1. a-InGaO (In:Ga = 1:5), O atom (bonded to 2 In and 1 Ga; 2.63 Å from the defect) at interstitial H (charge -1; as H on metal; nearest metals Ga at 1.7 Å, In at 1.8 Å, Ga at 2.3 Å, In at 2.8 Å and Ga at 3.6 Å): LAK on r2SCAN geometries (remark: such values missed their lab check; a learned potential made the glass; usually not the lowest form at this charge) quadrupole coupling C_Q of ¹⁷O 3.86 MHz
2. amorphous In-Ga-Zn oxide (In:Ga:Zn = 2:3:1), O atom (bonded to 3 Ga; 3.74 Å from the defect) at interstitial H (charge -1; as a hydroxyl; nearest metals Ga at 2.6 Å, Ga at 2.6 Å, Ga at 2.8 Å, Ga at 3.4 Å and Zn at 3.4 Å): LAK on r2SCAN geometries (remark: such values missed their lab check; a learned potential made the glass; it may ionize in a larger cell; metals trap two of the electrons, and in HSE06 such forms are almost never as stable as charge +1) quadrupole coupling C_Q of ¹⁷O 5.41 MHz
3. a-InZnO (In:Zn = 5:1), O atom (bonded to 4 In at 2.12 to 2.25 Å), defect-free, melt-quenched sample 5: r2SCAN (remark: such values missed their lab check; a learned potential made the glass) quadrupole coupling C_Q of ¹⁷O 2.29 MHz, field-gradient asymmetry η 0.47
4. amorphous In-Zn oxide (In:Zn = 1:3), O atom (bonded to 2 In and 2 Zn at 1.96 to 2.47 Å), defect-free, quenched sample 7: HSE06 on r2SCAN geometries (remark: such values missed their lab check; a learned potential made the glass; the sign means little, as η is near 1) quadrupole coupling C_Q of ¹⁷O -1.76 MHz
5. a-InZnO (In:Zn = 1:2), O atom (bonded to 1 In and 3 Zn at 2.01 to 2.21 Å), defect-free, melt-quenched sample 7: HSE06 on r2SCAN geometries (remark: such values missed their lab check; a learned potential made the glass) quadrupole coupling C_Q of ¹⁷O 3.38 MHz
6. a-InZnO (In:Zn = 2:1), O atom (neighbours Zn at 1.94 Å (which has 4 O), Zn at 1.95 Å (4 O), In at 2.01 Å (5 O); 2.44 Å from the defect) at an O vacancy holding two H (charge 0; as two H on metals; the missing O was bonded to 1 In and 2 Zn; nearest metals Zn at 2.0 Å, In at 2.1 Å, Zn at 2.3 Å, In at 3.4 Å and In at 3.4 Å): LAK on r2SCAN geometries (remark: such values missed their lab check; a learned potential made the glass) quadrupole coupling C_Q of ¹⁷O 4.95 MHz, field-gradient asymmetry η 0.53
7. amorphous In-Zn oxide (In:Zn = 1:5), O atom (bonded to 4 Zn; 3.06 Å from the defect) at an O vacancy (charge +2; the missing O was bonded to 4 Zn; nearest metals Zn at 2.0 Å, Zn at 2.1 Å, Zn at 2.3 Å, Zn at 2.5 Å and Zn at 3.3 Å): r2SCAN (remark: such values missed their lab check; a learned potential made the glass; includes a lasting rearrangement of the glass) quadrupole coupling C_Q of ¹⁷O 1.71 MHz, field-gradient asymmetry η 0.72
8. a-InGaO (In:Ga = 1:1), O atom (bonded to 2 In and 1 Ga; 3.37 Å from the defect) at an O vacancy holding one H (charge -1; as H on metal; the missing O was bonded to 2 In and 1 Ga; nearest metals Ga at 1.5 Å, In at 1.8 Å, In at 2.3 Å, Ga at 3.0 Å and Ga at 3.3 Å): r2SCAN (remark: such values missed their lab check; a learned potential made the glass; it may ionize in a larger cell; metals trap two of the electrons, and in HSE06 such forms are almost never as stable as charge +1; the sign means little, as η is near 1) quadrupole coupling C_Q of ¹⁷O -3.04 MHz, field-gradient asymmetry η 0.93
9. amorphous In-Ga oxide (In:Ga = 1:2), O atom (bonded to 1 In and 2 Ga; 2.94 Å from the defect) at an O vacancy holding one H (charge -1; as H on metal; the missing O was bonded to 1 In and 2 Ga; nearest metals Ga at 1.5 Å, In at 1.6 Å, Ga at 2.3 Å, Ga at 3.3 Å and In at 3.4 Å): r2SCAN (remark: such values missed their lab check; a learned potential made the glass; metals trap two of the electrons, and in HSE06 such forms are almost never as stable as charge +1) quadrupole coupling C_Q of ¹⁷O 5.65 MHz, field-gradient asymmetry η 0.68
10. a-InGaO (In:Ga = 2:1), O atom (bonded to 3 In and 1 Ga at 1.91 to 2.30 Å), defect-free, melt-quenched sample 5: HSE06 on r2SCAN geometries (remark: such values missed their lab check; a learned potential made the glass) quadrupole coupling C_Q of ¹⁷O -3.62 MHz
11. amorphous Ga-Zn oxide (Ga:Zn = 5:1), O atom (bonded to 3 Ga at 1.79 to 1.99 Å), defect-free, quenched sample 7: HSE06 on r2SCAN geometries (remark: such values missed their lab check; a learned potential made the glass) quadrupole coupling C_Q of ¹⁷O 5.16 MHz
12. amorphous In-Ga-Zn oxide (In:Ga:Zn = 1:3:6), O atom (bonded to 2 In and 1 Ga at 1.84 to 2.16 Å), defect-free, quenched sample 5: HSE06 on r2SCAN geometries (remark: such values missed their lab check; a learned potential made the glass) quadrupole coupling C_Q of ¹⁷O 3.02 MHz
13. a-InGaZnO (In:Ga:Zn = 1:4:1), O atom (bonded to 1 In and 3 Ga at 1.88 to 2.45 Å), defect-free, melt-quenched sample 7: r2SCAN (remark: such values missed their lab check; a learned potential made the glass) quadrupole coupling C_Q of ¹⁷O -3.33 MHz, field-gradient asymmetry η 0.86
14. a-GaZnO (Ga:Zn = 1:1), O atom (bonded to 1 Ga and 2 Zn at 1.80 to 1.95 Å), defect-free, melt-quenched sample 4: HSE06 on r2SCAN geometries (remark: such values missed their lab check; a learned potential made the glass) quadrupole coupling C_Q of ¹⁷O 5.48 MHz
15. a-InGaZnO (In:Ga:Zn = 3:2:1), O atom (bonded to 4 In; 3.77 Å from the defect) at interstitial H (charge -1; as H on metal; nearest metals In at 1.8 Å, In at 2.2 Å, Ga at 3.0 Å, Zn at 3.6 Å and In at 3.7 Å): r2SCAN (remark: such values missed their lab check; a learned potential made the glass; usually not the lowest form at this charge; includes a lasting rearrangement of the glass) quadrupole coupling C_Q of ¹⁷O -2.01 MHz, field-gradient asymmetry η 0.62
16. a-GaZnO (Ga:Zn = 1:5), O atom (bonded to 1 Ga and 3 Zn; 2.83 Å from the defect) at an O vacancy (charge +2; the missing O was bonded to 4 Zn; nearest metals Zn at 2.0 Å, Zn at 2.2 Å, Zn at 2.6 Å, Zn at 2.9 Å and Zn at 3.3 Å): r2SCAN (remark: such values missed their lab check; a learned potential made the glass) quadrupole coupling C_Q of ¹⁷O -2.14 MHz, field-gradient asymmetry η 0.67
17. Ga2O3 in the amorphous state, O atom (bonded to 3 Ga; 3.60 Å from the defect) at interstitial H (charge -1; as a hydroxyl; nearest metals Ga at 2.4 Å, Ga at 2.6 Å, Ga at 3.0 Å, Ga at 3.4 Å and Ga at 3.4 Å): r2SCAN (remark: such values missed their lab check; a learned potential made the glass; metals trap two of the electrons; includes a lasting rearrangement of the glass) quadrupole coupling C_Q of ¹⁷O 6.34 MHz, field-gradient asymmetry η 0.07
18. a-InGaO (In:Ga = 3:1), O atom (bonded to 2 In and 1 Ga; 3.13 Å from the defect) at an O vacancy (charge 0; the missing O was bonded to 3 In; nearest metals In at 1.6 Å, In at 2.2 Å, In at 2.6 Å, In at 2.8 Å and Ga at 3.0 Å): LAK on r2SCAN geometries (remark: such values missed their lab check; a learned potential made the glass) quadrupole coupling C_Q of ¹⁷O 5.83 MHz
19. amorphous In-Ga-Zn oxide (In:Ga:Zn = 5:1:6), O atom (bonded to 2 In and 2 Zn; 3.09 Å from the defect) at an O vacancy (charge +2; the missing O was bonded to 4 Zn; nearest metals Zn at 2.5 Å, Zn at 2.6 Å, Zn at 2.6 Å, Zn at 2.9 Å and Zn at 3.0 Å): LAK on r2SCAN geometries (remark: such values missed their lab check; a learned potential made the glass) quadrupole coupling C_Q of ¹⁷O 4.29 MHz
20. a-GaZnO (Ga:Zn = 2:1), O atom (bonded to 2 Ga and 1 Zn; 3.05 Å from the defect) at an O vacancy (charge +2; the missing O was bonded to 2 Ga and 1 Zn; nearest metals Zn at 2.6 Å, Zn at 3.0 Å, Ga at 3.1 Å, Ga at 3.2 Å and Ga at 3.6 Å): HSE06 on r2SCAN geometries (remark: such values missed their lab check; a learned potential made the glass) quadrupole coupling C_Q of ¹⁷O 4.95 MHz
21. a-GaZnO (Ga:Zn = 1:2), O atom (of a hydroxyl; neighbours Zn at 1.96 Å (which has 4 O), Zn at 2.02 Å (4 O), Zn at 2.27 Å (4 O); H at 0.990 Å; 0.99 Å from the defect) at interstitial H (charge +1; as a hydroxyl; nearest metals Zn at 2.3 Å, Zn at 2.5 Å, Ga at 2.6 Å, Zn at 2.8 Å and Ga at 2.9 Å): LAK on r2SCAN geometries (remark: such values missed their lab check; a learned potential made the glass; includes a lasting rearrangement of the glass) quadrupole coupling C_Q of ¹⁷O -4.50 MHz, field-gradient asymmetry η 0.17
22. a-InGaZnO (In:Ga:Zn = 2:1:3), O atom (bonded to 3 In and 1 Zn at 1.94 to 2.29 Å), defect-free, melt-quenched sample 6: HSE06 on r2SCAN geometries (remark: such values missed their lab check; a learned potential made the glass) quadrupole coupling C_Q of ¹⁷O 3.63 MHz
23. a-InGaZnO (In:Ga:Zn = 1:2:1), O atom (bonded to 2 Ga and 2 Zn; 2.50 Å from the defect) at an O vacancy (charge 0; the missing O was bonded to 2 Ga and 1 Zn; nearest metals Zn at 1.6 Å, Ga at 1.7 Å, Ga at 2.3 Å, Ga at 2.8 Å and Zn at 3.7 Å): HSE06 on r2SCAN geometries (remark: such values missed their lab check; a learned potential made the glass) quadrupole coupling C_Q of ¹⁷O -4.53 MHz
24. amorphous In-Ga-Zn oxide (In:Ga:Zn = 2:1:2), O atom (bonded to 2 In and 1 Zn; 3.02 Å from the defect) at two interstitial H from a split H2 (charge 0; as one H on metal and a hydroxyl; the metals nearest to either H are Zn at 1.6 Å, In at 2.7 Å, In at 2.8 Å, Zn at 2.8 Å and In at 3.1 Å): HSE06 on r2SCAN geometries (remark: such values missed their lab check; a learned potential made the glass; the sign means little, as η is near 1) quadrupole coupling C_Q of ¹⁷O -3.16 MHz